Calculated properties

Compound	Space group	System	Theory	Remark	Result
rutile SnO2	P42/mnm	Mg on Sn's site, net spin 2 μB at charge 0 and 1 μB at charge -1	HISS	this method missed its lab check	transition level ε(0/-1) measured from the VBM 1.63 eV; transition level ε(0/-1) measured down from the CBM 2.42 eV
amorphous In-Ga-Zn-O (In:Ga:Zn = 1:2:1)	-	O atom (neighbours Ga at 1.78 Å (which has 4 O), Ga at 1.80 Å (4 O); 3.77 Å from the defect) at an O vacancy (charge 0; the missing O was bonded to 1 In and 2 Ga; nearest metals Ga at 1.4 Å, Ga at 1.5 Å, In at 3.3 Å, In at 3.4 Å and Ga at 3.5 Å)	LAK ΔSCF on r2SCAN geometries	not checked against measurements; a learned potential made the glass; includes a lasting rearrangement of the glass	O 1s BE shift vs. mean O BE of the defect-free film -0.47 eV
ZrO<sub>2</sub> (orthorhombic, Pca21, polar) with 6.25% of the anions replaced by S	-	Zr<sub>32</sub>O<sub>60</sub>S<sub>4</sub> cell at zero stress, coherent polarization reversal via the tetragonal structure	r2SCAN+rVV10	the tetragonal structure is distorted	V<sub>TS</sub> per cation 35.84 Å3; calculated band-gap energy (at the transition state) 2.4 eV
NiCp2 adsorbed on Al-terminated Ni2Al3(10-11)	-	-	rev-vdW-DF2	-	shortest adsorbate-to-substrate C–Al bond distance 2.07 Å; max. Ni-C bond length (adsorbate) 2.16 Å; longest carbon-carbon bond length in the adsorbate 1.55 Å
HfO2	Pca21	Mg on Hf's site next to Sc on Hf's site, charge 0, spin 1/2, about C1 symmetry, nucleus: O with 2 Hf at 2.05 to 2.07 Å and 1 Sc at 2.16 Å, 2.67 Å from the atom with the most spin	r2SCAN on HSE06 geometries	a lower, rearranged state exists; the electron may be partly the host's own	oxygen-17 quadrupole coupling constant (QCC) 0.83 MHz; N↑ − N↓ in the atom's Voronoi cell 0.065 electrons
vacant O site near the interface of SiO<sub>2</sub> on 4H-SiC (0001) and (000-1)	-	0.7 Å into a-SiO<sub>2</sub> from interface 2 (a-SiO<sub>2</sub> on C-face (000-1) 4H-SiC)	HSE	one site in one model; one charge is only metastable; this method missed its lab check	(+1/0) charge transition level above the VBM of 4H-SiC -0.66 eV; (0/-1) charge transition level above the VBM of 4H-SiC 3.97 eV
reaction Rh(MeCp)(chd)* → Rh(cyclo[C(CH2)CHCHCHCH])(chd)* + H* on Rh(211) precovered with 1.7 (MeCp) per nm²	-	1.78 nm² cell, chd: 1,3-cyclohexadiene	rev-vdW-DF2	the layer has a lower arrangement that the search missed	carbon-hydrogen distance in the activated complex (bond being broken) 1.48 Å; magnitude of the TS imaginary frequency with the slab atoms held fixed 961 1/cm; q<sub>Bader</sub>(ads) at the TS -0.07 e; ZPVE correction to the forward barrier height -0.18 eV
amorphous LaAlO3	-	reaction La-O + HBr → La-Br + H-O of one molecule with one La-O bond, at one 2.45 Å bond picked for a low transition state, with the attacked La bonded to 7 O, and the leaving O to 1 Al and 2 La at angles of 96° and 122° to the bond, before the molecule comes	r2SCAN+rVV10	a learned potential made the glass	attacked-La Bader charge 2.19 e; AIM charge on the departing oxygen atom -1.51 e
WSe2	P63/mmc	2H polytype, in shear on (10-10) along [-12-10], other stresses relaxed	optB88-vdW	the same calculation in r2SCAN+rVV10 missed its lab check	ideal shear strength τ<sub>max</sub> (first peak of true stress vs. strain) 8.94 GPa
rearranged form of hydroxylated hexagonal La2O3(0001), with OH, after adsorbing 6.7 HF per nm²	-	removal of one surface atom as H2O(g), 1.20 nm² cell	rev-vdW-DF2//r2SCAN+rVV10	not checked against measurements; a rebuilt layer, which a real surface needn't reach; an upper bound	ΔE<sub>removal</sub> at the most favorable site found, with any ligands drawn from the surface 0.94 eV
gaseous FeF(CO)3	-	name: tricarbonylfluoroiron	G0W0@ωB97X-D3(BJ)//ωB97X-D3(BJ)	not checked against measurements; a ground state's spin is unsure	ionisation energy of occupied level 7, counted from the highest, degenerate levels grouped 13.0 eV; ionisation energy of occupied level 8, counted from the highest, degenerate levels grouped 13.7 eV; ionisation energy of occupied level 9, counted from the highest, degenerate levels grouped 15.4 eV; ionisation energy of occupied level 10, counted from the highest, degenerate levels grouped 15.7 eV; ionisation energy of occupied level 11, counted from the highest, degenerate levels grouped 16.8 eV; ionisation energy of occupied level 12, counted from the highest, degenerate levels grouped 16.9 eV
vanadium nitride	P-6m2	interstitial Rh (Rh<sub>i</sub>) diffusion	r²SCAN	not checked against measurements	migration barrier in all three dimensions 0.98 eV; transition-state solution energy of Rh, highest saddle, vs. elemental bulk Rh 13.38 eV